Simulation summary

Formula  Symmetry  Functional  Remark  Result
MnCuLiS<sub>2</sub>  Fdd2  DFT-r2SCAN  -  maximum local moment m<sub>max</sub> 4.05 μB; magnetization 0.00 T; min(E<sub>non</sub>-FM) − E<sub>FM</sub> -123.6 meV per magnetic atom
KNaTi2O4  R-3m  DFT-r2SCAN  the magnetic order is undecided  maximum local moment m<sub>max</sub> 0.67 μB; magnetization 0.00 T; spin polarization ratio at the Fermi energy (absolute value) 0.0 %; min(E<sub>non</sub>-FM) − E<sub>FM</sub> -3 meV per magnetic atom